When BaO12Ti6 (space group P-1, No. 2) is calculated with r2SCAN+U, the ratio of bulk to shear moduli (K/G) is 3.63, the longitudinal elastic wave velocity (vl) is 6.20 km/s, the transverse wave speed cT is 2.79 km/s, the Debye-averaged speed of sound is 3.14 km/s, the Debye temperature θD is 407 K and the minimum lattice thermal conductivity is 1.2 W/(m K).
When BCeMoO6 (space group P2_1/c, No. 14) is calculated with r2SCAN+U, the me* along b is 3.5 mₑ, the electron effective mass along a direction 6° from [001] is 12 mₑ and the me* at 6° from the (100) plane normal is 44 mₑ.
We ran r2SCAN on Au3Na2P2Rb (space group R-3m, No. 166) and found that its effective mass of electrons is 0.25 mₑ.
When 3R-CCl2Lu2 is calculated with HSE06, the calculated smallest valence-to-conduction band separation at the same k-point is 1.85 eV and the bandgap calculated with spin–orbit coupling (SOC) is 1.68 eV.
When CsEuInTe3 (space group Cmcm, No. 63) is calculated with r2SCAN+U, the ⟨μ_spin(Eu)⟩ including induced moments is 6.96 Bohr magnetons.
We ran HSE06 on Cs2NaRhCl6 (space group Fm-3m) and found that its calculated E_gap is 3.04 eV.
We ran r2SCAN on NbNi5Cu2 (space group I4/mmm) and found that its unscreened Drude plasma energy is 3.12 eV, its smallest eigenvalue of the unscreened plasma frequency tensor is 2.86 eV, its lowest plasmon energy ħω_pl is 11.95 eV, its plasmonic figure of merit −ε′/ε″ at 633 nm is 0.25, its solar absorptance of an opaque sample is 35 % and its luminous transmittance T_lum for a 10 nm thin film is 15 %.
We ran r2SCAN on C3Ga3V4Zr2 (space group C2/c, No. 15) and found that its zirconium electric field gradient (Vzz) is -1.72 ×10²¹ V/m², its Zr-site field-gradient asymmetry parameter is 0.45, its Zr quadrupolar coupling magnitude is 7.32 MHz and its maximum zirconium nuclear quadrupole resonance (NQR) frequency is 2.12 MHz.
When CuS5SbSr2 (space group Cmc2_1, No. 36) is calculated with r2SCAN, the ratio of bulk to shear moduli (K/G) is 2.10, the longitudinal elastic wave velocity (vl) is 4.29 km/s, the transverse wave speed cT is 2.32 km/s, the Debye-averaged speed of sound is 2.59 km/s, the Debye temperature θD is 270 K and the minimum lattice thermal conductivity is 0.61 W/(m K).
We ran r2SCAN shifted to the HSE06 gap on AsCaP (space group Cc, No. 9) and found that its calculated absorption onset relative to the band gap is 0.24 eV, its lowest photon energy with direct absorption coefficient α_dir ≥ 10 μm⁻¹ is 1.82 eV, its optical absorption coefficient for vertical transitions at a wavelength of 589 nm is 14 per μm and its limiting efficiency of a 0.5-micrometre-thick solar cell based on the direct absorption spectrum is 24.5 %.
When FeV(PO4)2 (space group P1) is calculated with r2SCAN+U, the formation enthalpy is -2.37 eV/atom.
We ran r2SCAN+rVV10 on Cl6PbPt (space group R-3m, No. 166) and found that its mass density is 4.81 g/cm³.
When CuLi3Nb4O12 (space group P1, No. 1) is calculated with r2SCAN, the ΔE_hull is 26 meV/atom, the cohesive energy per atom is 6.04 eV/atom and the mass density is 5.01 g/cm³.
We ran r2SCAN on Pt3Sr3Zn (space group Cmcm, No. 63) (remark: metallic, and in good metals electrons carry most of the heat) and found that its ratio of bulk to shear moduli (K/G) is 2.32, its longitudinal elastic wave velocity (vl) is 3.42 km/s, its transverse wave speed cT is 1.79 km/s, its Debye-averaged speed of sound is 2.00 km/s, its Debye temperature θD is 205 K and its minimum lattice thermal conductivity is 0.46 W/(m K).
When C10H10OS (space group P-1, No. 2) is calculated with r2SCAN+rVV10 shifted to the HSE06 gap, the lowest photon energy with direct absorption coefficient α_dir ≥ 1 μm⁻¹ is 4.81 eV, the calculated absorption onset relative to the band gap is 0.05 eV, the lowest photon energy with direct absorption coefficient α_dir ≥ 10 μm⁻¹ is 4.95 eV, the optical absorption coefficient for vertical transitions at a wavelength of 589 nm is 0.00 per μm and the limiting efficiency of a 0.5-micrometre-thick solar cell based on the direct absorption spectrum is 0.0 %.
When antimony-121 Mössbauer spectra of GaK3Sb2 (space group Ibam, No. 72) is calculated with r2SCAN+rVV10, the isomer shift at Sb nuclei (InSb standard) is 0.57 mm/s, the antimony nuclear quadrupole coupling e²Qq is 10.60 mm/s, the antimony electric field gradient (Vzz) is -24.2 ×10²¹ V/m² and the Sb-site field-gradient asymmetry parameter is 0.43.
We ran r2SCAN on HfZr2IrAg2Al3 (space group Amm2) and found that its ωp is 2.90 eV, its RMS Fermi velocity is 3.04 ×10⁵ m/s, its ρ0 × λ is 19.3 ×10⁻¹⁶ Ω m², its minimum unscreened plasma frequency is 2.56 eV, its max. plasma freq. is 3.43 eV and its resistivity–mean free path product along the best axis is 15.1 ×10⁻¹⁶ Ω m².
When GeMnO4 (space group I4_1md, No. 109) is calculated with r2SCAN+U, the ΔE_hull is 1 meV/atom and the mass density is 5.70 g/cm³.
When Ga3Zn3Zr2 (space group Pmmm, No. 47) is calculated with r2SCAN, the σ_abs/V for a small spherical nanoparticle in water at λ = 400–700 nm is 9.2 μm²/μm³ and the σ_abs/V for a small spherical nanoparticle in water at λ = 700–1350 nm is 6.9 μm²/μm³.
When Ca2Ir12P7 (space group P-3, No. 147) is calculated with r2SCAN, the calcium electric field gradient (Vzz) is -0.05 ×10²¹ V/m², the Ca-site field-gradient asymmetry parameter is 0.00, the Ca quadrupolar coupling magnitude is 0.052 MHz and the maximum calcium nuclear quadrupole resonance (NQR) frequency is 0.011 MHz.
We ran r2SCAN+U shifted to the HSE06 gap on Cs2F6TlW (space group Fm-3m, No. 225) and found that its lowest photon energy with direct absorption coefficient α_dir ≥ 10 μm⁻¹ is 5.39 eV, its optical absorption coefficient for vertical transitions at a wavelength of 589 nm is 0.00 per μm and its limiting efficiency of a 0.5-micrometre-thick solar cell based on the direct absorption spectrum is 3.3 %.
We ran r2SCAN on BaMgO7Te2 (space group Ama2, No. 40) and found that its average partial charge on barium by Bader partitioning is 1.68 e, its average partial charge on magnesium by Bader partitioning is 1.76 e, its average partial charge on tellurium by Bader partitioning is 2.87 e and its average partial charge on oxygen by Bader partitioning is -1.31 e.
When CoCuScSi2 (space group I-4m2, No. 119) is calculated with r2SCAN, the shear modulus of elasticity is 81.0 GPa, the E is 204 GPa, the Poisson's coefficient ν is 0.26, the mass density is 5.27 g/cm³, the bulk modulus is 139 GPa and the elastic anisotropy (universal index) is 0.10.
When AgBa6N (space group R-3, No. 148) is calculated with r2SCAN, the Js is 0.005 T and the spin polarisation at the Fermi level is 74 %.
When Ca2Ge4Pd3Rh (space group P-4m2, No. 115) is calculated with r2SCAN, the σ_abs/V for a small spherical nanoparticle in water at λ = 400–700 nm is 29 μm²/μm³ and the σ_abs/V for a small spherical nanoparticle in water at λ = 700–1350 nm is 4.7 μm²/μm³.
When TlYV2O8 (space group I-4m2) is calculated with r2SCAN, the thallium electric field gradient (Vzz) is 12.3 ×10²¹ V/m², the Tl-site field-gradient asymmetry parameter is 0.00, the yttrium electric field gradient (Vzz) is 7.34 ×10²¹ V/m² and the Y-site field-gradient asymmetry parameter is 0.00.
When MgZr3C (space group Cmcm) is calculated with r2SCAN, the ωp is 2.86 eV, the RMS Fermi velocity is 2.83 ×10⁵ m/s, the ρ0 × λ is 18.1 ×10⁻¹⁶ Ω m², the minimum unscreened plasma frequency is 1.93 eV, the max. plasma freq. is 3.97 eV and the resistivity–mean free path product along the best axis is 10.4 ×10⁻¹⁶ Ω m².
When Bi2MgZr6 (space group P-62m, No. 189) is calculated with r2SCAN, the (ρλ)_max (worst transport axis) is 44.1 ×10⁻¹⁶ Ω m².
We ran r2SCAN on Fe5MoPt6 (space group Immm, No. 71) and found that its average volume per atom is 14.1 Å^3/atom.
We ran r2SCAN on Mg3RhIn2 (space group Cmmm) and found that its unscreened Drude plasma energy is 5.85 eV, its smallest eigenvalue of the unscreened plasma frequency tensor is 5.43 eV, its lowest plasmon energy ħω_pl is 12.80 eV, its plasmonic figure of merit −ε′/ε″ at 633 nm is 1.1, its solar absorptance of an opaque sample is 24 % and its luminous transmittance T_lum for a 10 nm thin film is 26 %.
We ran r2SCAN on Ac2K3O6Pu (space group C2/m, No. 12) and found that its formation enthalpy is -2.75 eV/atom.
We ran r2SCAN on CoCuPd6 (space group Fm-3m, No. 225) and found that its net magnetization is 0.49 μB per atom.